Computed values

Within HSE06, a neutral native F interstitial in Sc4C2F (space group R-3m) (28-atom host supercell, chemical potentials taken from the elemental phases) (remark: doubtful: it includes the strain energy of another functional's geometry) is found to have a ΔEf of -7.0 eV. A neutral missing Si atom (site 2 of 3) in SrLaSi3 (space group Cmcm) (30-atom host supercell, chemical potentials taken from the elemental phases) was studied in PBEsol, where its ΔEf equals 0.3 eV. A neutral missing Li atom (site 1 of 3) in Li3LaAt6 (space group C2) (30-atom host supercell, chemical potentials taken from the elemental phases) was studied in optPBE-vdW (remark: doubtful: it includes the strain energy of another functional's geometry), where its ΔEf equals 2.9 eV. Within MACE-MPA-0+D3(BJ) (machine-learned potential), a neutral As vacancy (site 3 of 4) in In3Ga3As4Sb2 (space group Pm) (24-atom cell, from the pure elements) is found to have a ΔEf of 1.2 eV. Within PBEsol, a neutral missing Mg atom (next to 5 Au and 8 Mg) in Mg3ZrAu2 (space group Pmc21) (24-atom host supercell, chemical potentials taken from the elemental phases) is found to have a ΔEf of 0.9 eV. Within PET-OMAD-S (machine-learned potential), a neutral missing Sn atom (site 3 of 3) in Sn3Si4Ge7 (space group Imm2) (28-atom host supercell, chemical potentials taken from the elemental phases) is found to have a ΔEf of 2.4 eV. Within r2SCAN, a neutral Sb-on-Al antisite (site 1 of 2) in In2GaAl3Sb6 (space group Pmm2) (48-atom cell, from the pure elements) is found to have a ΔEf of 1.9 eV. A neutral missing Se atom (next to 2 Al and 1 P) in AlPSe3 (space group C2/m) (30-atom host supercell, chemical potentials taken from the elemental phases) was studied in PBEsol+D3 (remark: doubtful: it includes the strain energy of another functional's geometry), where its ΔEf equals 2.3 eV. Within HSE06, a neutral missing Rh atom in YTi2Rh2 (space group I4/mmm) (25-atom host supercell, chemical potentials taken from the elemental phases) (remark: doubtful: it includes the strain energy of another functional's geometry) is found to have a ΔEf of 4.0 eV. Within HSE06, a neutral missing Sb atom in Ga4PAs2Sb (space group P-4m2) (32-atom host supercell, chemical potentials taken from the elemental phases) (remark: doubtful: it includes the strain energy of another functional's geometry) is found to have a ΔEf of 3.1 eV. A neutral missing Ge atom in SnGeO4 (space group C2/m) (36-atom host supercell, chemical potentials taken from the elemental phases) was studied in r²SCAN+rVV10 (remark: doubtful: it includes the strain energy of another functional's geometry), where its ΔEf equals 11.6 eV. A neutral missing Ta atom in Hf3TaRu2 (space group P4/mmm) (24-atom host supercell, chemical potentials taken from the elemental phases) was studied in r2SCAN (remark: doubtful: it includes the strain energy of another functional's geometry), where its ΔEf equals 2.1 eV. Within r2SCAN, a neutral missing Ta atom in Ta2Nb5 (space group I4/mmm) (Nb-rich limit, 35-atom supercell) is found to have a ΔEf of 3.0 eV. Within mBEEF, a neutral missing Ag atom (next to 7 Ag, 2 Au and 3 Pd) in PdAuAg4 (space group C2/m) (36-atom host supercell, chemical potentials taken from the elemental phases) (remark: doubtful: it includes the strain energy of another functional's geometry) is found to have a ΔEf of 0.7 eV. A neutral missing O atom (next to 1 Ta) in La6TaO12 (space group R-3) (38-atom host supercell, chemical potentials taken from the elemental phases) was studied in MACE-MPA-0 (machine-learned potential), where its ΔEf equals 1.7 eV. A neutral missing F atom in lutetium fluoride (space group Pm-3m) (Lu-rich limit, 32-atom supercell) was studied in PBEsol, where its ΔEf equals 1.3 eV. A neutral missing Ga atom (site 6 of 6) in Ga6Al2NP7 (space group Pm) (32-atom host supercell, chemical potentials taken from the elemental phases) was studied in MACE-MPA-0 (machine-learned potential), where its ΔEf equals 3.1 eV. Within rVV10, a neutral Bi vacancy in Sc4GaC2Bi (space group P-6m2) (32-atom cell, from the pure elements) (remark: doubtful: it includes the strain energy of another functional's geometry) is found to have a ΔEf of 1.1 eV. Within r2SCAN, a neutral missing Sb atom in AuNiSb (space group F-43m) (24-atom host supercell, chemical potentials taken from the elemental phases) is found to have a ΔEf of 2.4 eV. Within HSE06, neutral Si on the N site (next to 2 Si) in SnGeSi4N8 (space group I-4) (28-atom host supercell, chemical potentials taken from the elemental phases) is found to have a ΔEf of 7.0 eV. Within r2SCAN, neutral Ge on the Cu site in TaCuGe2 (space group P4/nmm) (32-atom host supercell, chemical potentials taken from the elemental phases) is found to have a ΔEf of 2.6 eV. Neutral Rh on the In site (site 2 of 2) in RhPt12In3 (space group P4/mmm) (32-atom host supercell, chemical potentials taken from the elemental phases) was studied in PET-MAD-S 1.6 (machine-learned potential), where its ΔEf equals 1.6 eV. A neutral missing Ti atom (site 2 of 3) in MgTi5Ni6 (space group C2/m) (24-atom host supercell, chemical potentials taken from the elemental phases) was studied in PET-OMat-S (machine-learned potential), where its ΔEf equals 2.0 eV. Within LDA, neutral C in an interstitial position in HfPd14Al (space group P4/mmm) (32-atom host supercell, chemical potentials taken from the elemental phases) (remark: doubtful: it includes the strain energy of another functional's geometry) is found to have a ΔEf of 0.2 eV.